Computed values

When orthorhombic Pd2Pb2Ge (Cmc2_1) is calculated with r2SCAN+rVV10, the mean atomic volume is 21 Å³/atom.
We ran r2SCAN+rVV10 on rhombohedral Au2InGa2Pb (R3m) and found that its mean atomic volume is 22 Å³/atom.
When the (21-30) surface of wurtzite BeO (P63mc) is calculated with r2SCAN+rVV10, the surface energy σ is 1.9 J m⁻².
When interstitial H in tetragonal DyCoGe3 (I4mm) is calculated with r2SCAN (remark: 4f moments left out), the interstitial hydrogen binding energy is -0.61 eV, the ΔV_rel(H_i) is 3.6 Å³ and the change in total magnetic moment of the cell on adding one H atom is 0.00 Bohr magnetons.
We ran PBE on the NC–Si(μ-O)Si(O)–OH dimer unit and found that its destabilization energy from strain and crowding is 0.44 eV per dimer and its IE is 6.50 eV.
When trigonal Na2LaPt2 (P-3m1) is calculated with r2SCAN+rVV10, the ΔEf is -0.5 eV atom⁻¹.
We ran r2SCAN on the (10-10) surface plane of trigonal Ba3Pd2Tl (P-3m1) and found that its surface energy σ is 0.4 J m⁻².
When HfPtAl (P-62m) is calculated with r2SCAN, the mean atomic volume is 17 Å³/atom.
When TlCu3S2 (P-3m1) is calculated with r2SCAN+rVV10, the mean atomic volume is 22 Å³/atom.
When the (001) surface plane of tetragonal ordered Cd0.5Zn0.5Se (P-4m2) is calculated with r2SCAN+rVV10, the ionization energy is 6.2 eV.
We ran r2SCAN on LaPtAgSn2 (P4/nmm) and found that its total magnetic moment per atom is 0.0 μB/atom.
We ran r2SCAN on GaSe, doped with 10^17.2 cm⁻³ Cd, grown at 900 °C with anion share 1 and found that its log10 hole carrier concentration (cm-3) is 16.89, its solid solubility as log10(atoms/cm³) is 18.03 and its supersaturation (μ − μ_sat) is -0.257 eV.